Within HSE06, Ca2OBr2 in Ibam is found to have a calculated least direct gap of 5.19 eV. Within PBE0, Ti2ScNaO6 in R3, no. 146 is found to have a calculated least direct gap of 6.04 eV, a density of 3.26 g/cm³ and an energy above competing phases of 57 meV/atom. RuCo2VTaTiCaSb4 in R3m, no. 160 was studied in PBEsol, where its calculated least direct gap equals 0.73 eV. AlIn3O6 in R-3, no. 148 was studied in HSE06, where its calculated least direct gap equals 3.53 eV, its calculated band gap with spin-orbit coupling equals 3.38 eV, its density equals 6.60 g/cm³ and its energy above competing phases equals 26 meV/atom. Within r2SCAN+U, MgV2SiO8 in I-42d is found to have a calculated least direct gap of 3.90 eV. SOF2 in Pmn21, no. 31 was studied in HSE06+D3, where its calculated least direct gap equals 7.31 eV, its density equals 2.07 g/cm³ and its energy above competing phases equals -25 meV/atom. Within HSE06, Ga2MgSiAs4 in P2221, no. 17 is found to have a calculated least direct gap of 1.34 eV. Within HSE06, ScAlSe3 in R3m is found to have a calculated least direct gap of 2.10 eV, a calculated band gap with spin-orbit coupling of 1.95 eV, a density of 4.03 g/cm³ and an energy above competing phases of 44 meV/atom.